Formula & Space group & System & Theory & Surface energy [J m-2] \\
\hline
CaPtSn & Pnma & (101) surface & DFT-r2SCAN & 0.83 \\